{"compound": "BaSrCa2Zr2Ti2O12", "space_group": "R3m", "method": "LAK", "hole effective mass mh* harmonically averaged over directions [m_e]": 1.440}